Simulation summary

crystal  symmetry  case  theory  remark  result
TlAsSe2  Cm, no. 8  gap: HSE06, wavelength: 589, thickness: 500  r2SCAN with independent particles and HSE06's gap, where absorption reaches 1 per μm  by direct transitions alone, 0.13 eV above the indirect gap  photon energy at which absorption reaches 1 per μm 0.62 eV
Na2ZnNCl  P4/mmm, no. 123  -  r2SCAN+rVV10 with independent particles and HSE06's gap, where absorption reaches 1 per μm  by direct transitions alone, 1.29 eV above the indirect gap  photon energy at which absorption reaches 1 per μm 3.55 eV
Cs2PdBr4Cl2  I4/mmm, no. 139  -  r2SCAN+rVV10 with independent particles and HSE06's gap, where absorption reaches 1 per μm  by direct transitions alone, 0.79 eV above the indirect gap  photon energy at which absorption reaches 1 per μm 2.15 eV
Li2Ge3ON4  Pca2_1, no. 29  -  r2SCAN+rVV10 with independent particles and HSE06's gap, where absorption reaches 1 per μm  -  photon energy at which absorption reaches 1 per μm 4.50 eV
Ga2Se2S  Imm2, no. 44  -  r2SCAN+rVV10 with independent particles and r2SCAN+rVV10's gap, where absorption reaches 1 per μm  by direct transitions alone, 0.40 eV above the indirect gap  photon energy at which absorption reaches 1 per μm 2.21 eV
Cu2MoSe4  I-42m  -  r2SCAN+rVV10 with independent particles and HSE06's gap, where absorption reaches 1 per μm  by direct transitions alone, 0.29 eV above the indirect gap  photon energy at which absorption reaches 1 per μm 1.82 eV
3R-MoTe2  R3m, no. 160  -  an independent-particle absorption spectrum (r2SCAN+D4, shifted to HSE06's gap)  by direct transitions alone, 0.19 eV above the indirect gap  photon energy at which absorption reaches 1 per μm 1.47 eV
BCN  Imm2, no. 44  -  r2SCAN+rVV10 with independent particles and HSE06's gap, where absorption reaches 1 per μm  -  photon energy at which absorption reaches 1 per μm 1.22 eV
Pd2SBr2  I4_1/amd, no. 141  -  an independent-particle absorption spectrum (r2SCAN+rVV10, shifted to HSE06's gap)  by direct transitions alone, 0.39 eV above the indirect gap  photon energy at which absorption reaches 1 per μm 2.35 eV
BaMg2P2  P-3m1, no. 164  -  r2SCAN with independent particles and HSE06's gap, where absorption reaches 1 per μm  by direct transitions alone, 0.71 eV above the indirect gap  photon energy at which absorption reaches 1 per μm 2.50 eV
BaAsS3  P21/c  -  r2SCAN with independent particles and HSE06's gap, where absorption reaches 1 per μm  by direct transitions alone, 0.09 eV above the indirect gap  photon energy at which absorption reaches 1 per μm 3.36 eV
paraelectric SbSI  -  -  r2SCAN+rVV10 with independent particles and r2SCAN+rVV10's gap, where absorption reaches 1 per μm  by direct transitions alone, 0.11 eV above the indirect gap  photon energy at which absorption reaches 1 per μm 2.00 eV
NaLuCdTe3  Cmcm  -  r2SCAN+rVV10 with independent particles and r2SCAN+rVV10's gap, where absorption reaches 1 per μm  by direct transitions alone, 0.14 eV above the indirect gap  photon energy at which absorption reaches 1 per μm 1.93 eV
Sr2SnTe3  Imm2, no. 44  gap: HSE06, wavelength: 589, thickness: 500  r2SCAN with independent particles and HSE06's gap, where absorption reaches 1 per μm  -  photon energy at which absorption reaches 1 per μm 1.26 eV
RbAuI3  C2/m  -  r2SCAN+rVV10 with independent particles and HSE06's gap, where absorption reaches 1 per μm  by direct transitions alone, 0.07 eV above the indirect gap  photon energy at which absorption reaches 1 per μm 0.94 eV
In2ZrBr6  R-3, no. 148  -  r2SCAN+rVV10 with independent particles and HSE06's gap, where absorption reaches 1 per μm  by direct transitions alone, 0.18 eV above the indirect gap  photon energy at which absorption reaches 1 per μm 3.02 eV
SnSe2  P4_2/nmc, no. 137  -  r2SCAN+rVV10 with independent particles and r2SCAN+rVV10's gap, where absorption reaches 1 per μm  by direct transitions alone, 0.17 eV above the indirect gap  photon energy at which absorption reaches 1 per μm 0.79 eV
RbZnSb  P6_3/mmc, no. 194  -  r2SCAN+rVV10 with independent particles and HSE06's gap, where absorption reaches 1 per μm  -  photon energy at which absorption reaches 1 per μm 1.29 eV
NaSnP  P63mc  -  an independent-particle absorption spectrum (r2SCAN, shifted to HSE06's gap)  by direct transitions alone, 0.85 eV above the indirect gap  photon energy at which absorption reaches 1 per μm 1.89 eV
InTeI  P2_1/c, no. 14  -  an independent-particle absorption spectrum (r2SCAN, shifted to HSE06's gap)  -  photon energy at which absorption reaches 1 per μm 2.39 eV; electronic permittivity by independent particles 6.78; spread of the onset of absorption between polarisations 0.12 eV; calculated height of the onset of absorption above the band gap 0.09 eV
BaGe(AsO4)2  C2/m, no. 12  -  r2SCAN with independent particles and HSE06's gap, where absorption reaches 1 per μm  by direct transitions alone, 0.28 eV above the indirect gap  photon energy at which absorption reaches 1 per μm 5.36 eV
Sc2MoO6  P312, no. 149  -  r2SCAN+rVV10 with independent particles and HSE06's gap, where absorption reaches 1 per μm  -  photon energy at which absorption reaches 1 per μm 3.52 eV
AsSeI  Pmn21  gap: own, wavelength: 589, thickness: 500  r2SCAN with independent particles and r2SCAN's gap, where absorption reaches 1 per μm  by direct transitions alone, 0.19 eV above the indirect gap  photon energy at which absorption reaches 1 per μm 1.38 eV
rock salt BaO  Fm-3m, no. 225  -  r2SCAN with independent particles and G0W0's gap, where absorption reaches 1 per μm  -  photon energy at which absorption reaches 1 per μm 4.08 eV
Cu2HgI4  I-4  gap: HSE06, wavelength: 589, thickness: 500  r2SCAN+D4 with independent particles and HSE06's gap, where absorption reaches 1 per μm  -  photon energy at which absorption reaches 1 per μm 1.76 eV
wurtzite-derived Mg2SbN3  Cmc21  gap: HSE06, wavelength: 589, thickness: 500  r2SCAN+rVV10 with independent particles and HSE06's gap, where absorption reaches 1 per μm  by direct transitions alone, 0.24 eV above the indirect gap  photon energy at which absorption reaches 1 per μm 2.23 eV
MoO3  Pm-3m  gap: HSE06, wavelength: 589, thickness: 500  r2SCAN with independent particles and HSE06's gap, where absorption reaches 1 per μm  by direct transitions alone, 1.10 eV above the indirect gap  photon energy at which absorption reaches 1 per μm 1.94 eV
SrMgSi  Pnma, no. 62  -  r2SCAN with independent particles and r2SCAN's gap, where absorption reaches 1 per μm  by direct transitions alone, 0.48 eV above the indirect gap  photon energy at which absorption reaches 1 per μm 0.72 eV
LiAgSO4  I-4  -  an independent-particle absorption spectrum (r2SCAN+rVV10, shifted to HSE06's gap)  by direct transitions alone, 1.08 eV above the indirect gap  photon energy at which absorption reaches 1 per μm 5.63 eV
YInP2  P3m1, no. 156  gap: HSE06, wavelength: 589, thickness: 500  r2SCAN+rVV10 with independent particles and HSE06's gap, where absorption reaches 1 per μm  by direct transitions alone, 0.37 eV above the indirect gap  photon energy at which absorption reaches 1 per μm 1.71 eV
SiPCl  Pnnm, no. 58  -  an independent-particle absorption spectrum (r2SCAN+D4, shifted to HSE06's gap)  by direct transitions alone, 0.45 eV above the indirect gap  photon energy at which absorption reaches 1 per μm 3.66 eV
ScOBr  Pmmn  gap: own, wavelength: 589, thickness: 500  r2SCAN+D4 with independent particles and r2SCAN+D4's gap, where absorption reaches 1 per μm  by direct transitions alone, 0.36 eV above the indirect gap  photon energy at which absorption reaches 1 per μm 4.11 eV